Simulation summary

| Compound | Space group | Case | Method | Remark | Result |
|---|---|---|---|---|---|
| unimolecular decomposition of POF2(g) to PF2(g) and O(g) | - | - | PBE0-D3(BJ)//ωB97X-D3(BJ) | not checked against measurements | ΔE_diss(0 K) 5.06 eV |
| gas-phase dissociative ionization e⁻ + GaMe(NCO) → GaMe + NCO⁺ + 2 e⁻ | - | - | CCSD(T)//ωB97X-D3(BJ) | not checked against measurements | minimum energy thermochemically required for the reaction at 0 K 14.55 eV |
| cubic Cu | Fm-3m, #225 | Ru substituting for Cu at an extrinsic stacking fault (ESF) on (111) | RPBE on r2SCAN geometries | not checked against measurements | E_seg at the site nearest the fault plane, negative for binding 0.032 eV; E_seg at the most stable site near the fault, negative for binding 0.012 eV |
| RuAl | Pm-3m | Ru vacancy at the antiphase boundary on (110), with a shift of 1/2[1-11], after sliding sideways from the ideal structure | r2SCAN | - | relaxation volume Ω_rel in the bulk-like region distant from the fault -1.8 Å3 |
| hexagonal La2O3 | P-3m1 | interstitial H next to interstitial H, in its lowest form at each charge | DD-r2SCAN | not checked against measurements | minimum principal component of the elastic dipole tensor for q = 0 (positive = expansive) 0.9 eV; second-largest principal component of the elastic dipole tensor for charge state 0 (positive if the defect expands the lattice) 3.0 eV; largest principal value of the elastic dipole tensor in charge state 0 (positive for lattice expansion) 3.6 eV |
| GaP | - | P-site vacancy (V_{P}), charge 0, spin 1/2, about Cs symmetry, nucleus: Ga with 4 P at 2.36 to 2.37 Å, 3.92 Å from the atom with the most spin, mean of 2 alike | DD-PBE0 on HSE06 geometries | this charge is never the stable one | Voronoi spin population of the atom 0.014 electrons |
| rhombohedral GaInZnO4 | R3m, #160 | Y-for-Ga substitution (Y_{Ga}), ordered model, neutral | PBEsol (partly with r2SCAN force constants) + T-matrix | not checked against measurements; the real, disordered material conducts heat much less well | phonon-scattering resonance frequency f_res 2.4 THz |
| otherwise clean Si(001)-2×1 with in-plane strain ε∥ = +3.0% | - | reaction SiH2Cl* → SiH2* + Cl* (decomposition of an adsorbed fragment; the group's Cl moves to a surface Si atom that is three or more bonds from its site, and its Si atom bonds to a surface Si atom that is two bonds from its site) at the two atoms of one dimer (Si-SiH2Cl and Si-Cl), 2.51 nm² cell | HSE06-D3(BJ)//r2SCAN+rVV10 | r2SCAN+rVV10 missed its lab check on barriers; a bare dimer is flat rather than buckled in some state; on this stretched face a flat dimer may be lower; the path was followed in a higher electronic state | Ea from an intermediate 0.87 eV; backward reaction barrier 1.37 eV; maximum uphill energy along the reaction pathway, from any state to any later one 0.87 eV |
| aqueous GeF3-SiH3 + HF reaction (Ge–Si cleavage, SiGe cluster model) | - | 3 further explicit waters, etchant at 1 mol/L, associative path | r2SCAN-D4/SMD//B3LYP-D4 | this method missed its lab check | G_rel of the reactant complex (RC) at 25 °C, with the infinitely separated reactants set to zero 13.9 kJ/mol; Gibbs free energy of the first transition state (Ge-F bond formation and H transfer) relative to the separated reactants at 25 °C 12.7 kJ/mol; free energy ΔG of the reaction intermediate referenced to infinitely separated reactants (adduct, 25 °C) -0.8 kJ/mol; Gibbs energy of the second transition state relative to the separated reactants (Ge-O forms, Ge-Si breaks and H transfer, 25 °C) 150.1 kJ/mol; free energy of the product complex with respect to the isolated reactants at 25 °C -25.4 kJ/mol |
| gas-phase dissociative ionization e⁻ + SiCl2(OtBu) → SiCl(OtBu)⁺ + Cl + 2 e⁻ | - | - | B2GP-PLYP-D3(BJ)//ωB97X-D3(BJ) | not checked against measurements | minimum energy thermochemically required for the reaction at 0 K 11.34 eV |
| gas-phase dissociative ionization e⁻ + Cu(acac)(CO) → Cu(acac)⁺ + CO + 2 e⁻ | - | acac: acetylacetonato | PBE0-D3(BJ)//ωB97X-D3(BJ) | not checked against measurements; the double hybrid and the other functionals disagree | minimum energy thermochemically required for the reaction at 0 K 9.12 eV |
| an extra C atom in amorphous Ti42Si8N50 | - | in one cell, at the most stable site, with nearby atoms Si 1.88, Ti 2.09, Ti 2.18, Ti 2.23, Ti 2.30, Ti 2.30 Å away, without zero-point energy | PBEsol on rescaled r2SCAN geometries | not checked against measurements; a learned potential made the glass | solution energy at the most stable site (per atom, from diamond) -0.25 eV |
| β-Ga2O3 | - | C-for-O substitution complexed with interstitial H (C_{O}–H_{i}), charge +1, at a 3-fold site of O, C1 symmetry, atom: the defect's H, with 1 O as neighbours | r2SCAN | - | highest single-atom vibrational wavenumber with all other atoms frozen 2252 cm^-1; second-highest vibrational wavenumber from the single-atom partial Hessian (all other atoms frozen) 1341 cm^-1; lowest vibrational wavenumber from the single-atom partial Hessian (all other atoms frozen) 1298 cm^-1 |
| α-Al2O3 | R-3c | P on O's site, charge -1, atom: Al with 5 O at 1.81 to 2.16 Å and 1 P at 2.09 Å, 2.1 Å from the defect | r2SCAN | - | ground-state partial charge on aluminum from Bader analysis 2.44 e; Δq_Bader(Al) relative to the pristine bulk -0.07 e |
| gaseous ZnBr | - | - | PBE0-D3(BJ) | - | r(Zn-Br) between the central atom and the ligand 2.284 Å; q_IAO of the central Zn 0.72 e; net atomic charge of the central zinc atom by Bader partitioning 0.52 e |
| amorphous In-Ga-Zn oxide (In:Ga:Zn = 4:2:3) | - | O atom (bonded to 3 In; 2.13 Å from the defect) at interstitial H (charge -1; as a hydroxyl; nearest metals In at 2.6 Å, In at 2.7 Å, In at 3.0 Å, Zn at 3.0 Å and In at 3.2 Å) | LAK on r2SCAN geometries | such values missed their lab check; a learned potential made the glass; metals trap two of the electrons, and in HSE06 such forms are almost never as stable as charge +1 | ¹⁷O quadrupolar coupling constant C_Q 4.03 MHz |